DFT results

Sr3(BO3)P in P6_3/mmc, #194 was studied in r2SCAN meta-GGA, where its rms displacement at 298 K (Sr, c) equals 0.094 Å, its rms displacement at 298 K (Sr, perpendicular to c) equals 0.089 Å, its rms displacement at 298 K (B, c) equals 0.093 Å, its rms displacement at 298 K (B, perpendicular to c) equals 0.070 Å, its rms displacement at 298 K (P, c) equals 0.089 Å and its rms displacement at 298 K (P, perpendicular to c) equals 0.102 Å. Within r2SCAN meta-GGA, MnSb2S4 in Pnma (at 300 K) is found to have a median free path (heat carriers) of 16 nm, a median speed (heat carriers) of 1.8 km/s and a median lifetime (heat carriers) of 9.7 ps. Within r2SCAN meta-GGA, LaNi2In in Pmma, #51 is found to have a root mean square Fermi speed of 0.44 ×10⁶ m/s, a coupling weighted logarithmic mean phonon energy of 10 meV, a coupling weighted root mean square phonon energy of 13 meV, a lambda times mean square phonon energy of 63 meV², a phonon energy below which half of lambda lies of 11 meV and a highest phonon energy of 29 meV. ZnMnIn2F6 in Fm-3m, #225 was studied in r²SCAN+U and HSE06 (remark: has imaginary modes), where its electronic permittivity equals 3.46, its refractive index equals 1.86, its birefringence equals 0.000, its reflectance below the gap equals 0.091, its electronic polarisability equals 15.7 Å³ per formula unit and its highest polar longitudinal frequency equals 426 cm-1. elpasolite Cs2LiYCl6 in Fm-3m, #225 was studied in r²SCAN+rVV10, where its vibrational free energy (50 K) equals 24 meV/atom, its vibrational free energy (100 K) equals 18 meV/atom, its vibrational free energy (200 K) equals -8 meV/atom, its vibrational free energy (298 K) equals -45 meV/atom, its vibrational free energy (600 K) equals -201 meV/atom and its vibrational free energy (1000 K) equals -468 meV/atom. BaZrGe3O9 in P-6c2, #188 was studied in r2SCAN meta-GGA, where its strongest Raman line equals 506 cm-1, its strongest Raman line percent of area equals 23, its strongest Raman line efficiency equals 82 ×10⁻⁹ per cm per sr, its total Raman efficiency equals 350 ×10⁻⁹ per cm per sr and its mean electronic permittivity equals 3.11. Conduction electrons in MgPtF6 in R-3, #148 was studied in r²SCAN+SOC (remark: The electrons are so heavy that they may hop rather than move in bands, which the calculation assumes), where its Seebeck coefficient at 900 K (doping 1e+18 per cm³) equals -863 μV/K, its Seebeck coefficient at 900 K (doping 1e+19 per cm³) equals -665 μV/K, its Seebeck coefficient at 900 K (doping 1e+20 per cm³) equals -466 μV/K and its Seebeck coefficient at 900 K (doping 1e+21 per cm³) equals -267 μV/K. MoRu3 in Pmm2 was studied in r2SCAN meta-GGA, where its percent change of axes for 1 percent of volume (a) equals 0.36, its percent change of axes for 1 percent of volume (b) equals 0.30 and its percent change of axes for 1 percent of volume (c) equals 0.35.